ZrN (Fm3̄m, no. 225), one P atom captured by the Zr monovacancy, P adjacent to 1 N by r²SCAN+rVV10 on rescaled r²SCAN geometries (remark: not checked against measurements) => binding energy of interstitial P to the vacancy (positive if they attract, without zero-point energy) 2.73 eV, binding energy of interstitial P to the vacancy (positive if they attract, with zero-point energy from r2SCAN) 2.76 eV